Boltzmann equation in PET-OMat, on a structure that the potential relaxed and DFT didn't gives TaVO₄ [I4₁md] (temperature: 300, grain: 50) a direction-averaged κL for 50 nm grains at 300 K from the phonon BTE with an MLIP of 4.82 W/(m K). r²SCAN+DMFT at 600 K with a fixed double counting, paramagnetic, from the conductivity under 0.5 eV predicts that FeNiB₂ [P2₁/m] (double counting: fixed, bands: r2scan, kelvin: 600, wavelength: 5000) has a DMFT plasma frequency from the optical conductivity below 0.5 eV of 3.26 eV. r²SCANh predicts that NdNOF₄ [P2₁/m] (remark: 4f levels left out) has a calculated band gap Eg of 4.35 eV. DFT (r2SCAN) predicts that CoRuSi₃ [P4̄c2] has a magnetic moment of 0.15 μ_B/atom. DFT (r2SCAN) gives RaNbO3 [Pm-3m] a calculated band gap Eg of 0.00 eV. DFT (r2SCAN) gives Al₄Si [I4/m] a D_calc of 2.94 g/cc, a decomposition energy (negative if stable) of 119 meV per atom, an E_coh of 3.70 eV atom⁻¹ and a density of states at the Fermi level of 0.40 per eV per atom. G₀W₀@r²SCAN, before the exciton gives ScNbO4 [I41md] a calculated G0W0 band gap without excitonic effects of 4.37 eV. hybrid DFT (HSE06) predicts that Ag2AuIrS4 [Pbam] (temperature: 300) has a lattice thermal cond. κ_latt ∥ c (T = 300 K, HSE06, Boltzmann eq.) of 17.13 W/(m K). HSE06, on the structure from r²SCAN+rVV10, of the electrons alone, at long wavelengths predicts that Li₃Ti₄PdPt₃In₃Sn [R3m] has an optical birefringence from the HSE06 hybrid functional of 0.003 and a n (HSE06) of 4.408. r²SCAN+U predicts that Ti₃WO₈ [P2/m] has an E_f of -2.96 eV atom⁻¹. hybrid DFT (HSE06) gives SnGe₂O₆ [P3̄1m] (temperature: 300) a lattice thermal cond. κ_latt ∥ c (T = 300 K, HSE06, Boltzmann eq.) of 30.81 W/(m K). DFT (r2SCAN) gives Ca₆CSb₂O [Fm3̄m] an E_f of -1.31 eV atom⁻¹. DFT (r2SCAN) predicts that a (210)-oriented surface of cubic Laves phase LaMg₂ has a γ_surf of 0.95 J m-2. hybrid DFT (HSE06) predicts that (NO)(PF₆) [P1] has a calculated minimum direct energy gap of 4.91 eV. r²SCAN+rVV10 predicts that As₂S₃ [Ia3̄] has a magnetic moment of 0.00 μ_B/atom. DFT (r2SCAN) predicts that SnTaS2 [P63/mmc] has a D_calc of 7.18 g/cc, a decomposition energy (negative if stable) of 3 meV per atom, an E_coh of 5.23 eV atom⁻¹ and a density of states at the Fermi level of 0.26 per eV per atom. DFT (r2SCAN) predicts that PtP3 [Im-3] has a G of 76 GPa and a Young's modulus of 194 GPa. DFT (r2SCAN) predicts that a (010)-oriented surface of AlSi₃C₃N [Pmm2] has an E_vac − EF of 4.20 eV. DFT (r2SCAN) predicts that Al₂SiO₅ [I4₁/amd] (temperature: 300) has a lattice thermal conductivity along the c axis at 300 K (BTE, r2SCAN) of 9.36 W/(m K). In the lab, Al2SiO5 (sillimanite, Pnma) shows a thermal conductivity of 9.11 W/(m K) (298 K). r²SCAN+rVV10 gives YVO₄ [I4₁/amd] a pressure coefficient of the mean refractive index of 2.72 10⁻³ per GPa, a largest stress-optical coefficient of 15.67 per TPa, a maximum M2 (longitudinal acoustic mode) of 2.29 10⁻¹⁵ s³/kg and a maximum Brillouin figure of merit n⁷p²/(ρv) of 180 10⁻⁹ m² s/kg. DFT (r2SCAN) gives CaYSe₂ [P4/mmm] a bulk modulus B0 of 68 GPa. r²SCAN+rVV10 gives Ra₆PdTe₃ [P3̄m1] an E_f of -1.24 eV atom⁻¹. DFT (r2SCAN) gives YIn5N6 [P31m] (temperature: 300, grain: 50) a maximum directional lattice thermal conductivity at 300 K from the Boltzmann transport equation with r2SCAN of 55.87 W/(m K), a lattice contribution to the thermal conductivity at 300 K (directional average, single isotope per element, r2SCAN + BTE) of 50.78 W/(m K), a r2SCAN BTE 4ph share of heat-carrying phonon scattering at T = 300 K of 6.0 %, a κ-weighted median phonon MFP (r2SCAN, BTE, 300 K) of 119.4 nm, a lattice thermal conductivity κa at 300 K from r2SCAN BTE calculations of 47.86 W/(m K) and a κ_lat,b (300 K, BTE, r2SCAN) of 47.86 W/(m K). r²SCAN+rVV10 predicts that KNbS₂ [P6̄m2] has a G of 51 GPa and a Young's modulus of 126 GPa. hybrid DFT (HSE06) predicts that Be₂SeS [R3m] has an E_f of -1.05 eV atom⁻¹. DFT (r2SCAN) gives ThFe2P2 [P3221] a magnetic moment of 0.00 μ_B/atom. DFT (r2SCAN) predicts that Li4ScTi3O8 [P-4m2] has a D_calc of 3.94 g/cc, a decomposition energy (negative if stable) of 17 meV per atom and a density of states at the Fermi level of 0.22 per eV per atom. DFT (r2SCAN) predicts that Ag₂CdSiTe₄ [Pmn2₁] has an E_f of -0.23 eV atom⁻¹. DFT (r2SCAN) gives Mn4GeSi3 [P21] an average volume per atom of 12.2 Å3/atom. DFT-PBEsol gives Y2Cd14Ga3 [R-3m] a G of 20 GPa and a Young's modulus of 53 GPa. rev-vdW-DF2 predicts that LaSbTe₃ [Pnma] has a calculated band gap Eg of 0.12 eV. r²SCAN+rVV10 predicts that NaAlSn5 [P21] has an E_f of -0.06 eV atom⁻¹.